Computed values

With PBEsol, we obtain for KCdBiBr6 (#149) (remark: doubtful: two programs disagree under PBEsol) a hole effective mass mh* harmonically averaged over directions of 4.572 m_e.

With SevenNet-0 (machine-learned potential), we obtain for Ti5MoFe6 (#71) (+3.6% uniaxial strain parallel to [100]) (remark: doubtful: it relaxed to a cell whose proportions differ from the given one's by over 8%) a mean atomic volume of 13.3 Å³/atom.

With PBEsol, we obtain for Li4Co3IrTe8 (R-3m) a density of states within about 0.4 eV of the Fermi energy of 0.444 states/eV per atom, an elastic stiffness coefficient c11 of 63.64 GPa, an elastic stiffness coefficient c12 of 29.78 GPa, an elastic stiffness coefficient c13 of 28.98 GPa, an elastic stiffness coefficient c33 of 101.5 GPa and an elastic stiffness coefficient c44 of -7.14 GPa.

Calculations on Pd2NiSn4 (#166) (+1.5% uniaxial strain parallel to [1-100]) with HSE06 yield a mean atomic volume of 20.2 Å³/atom.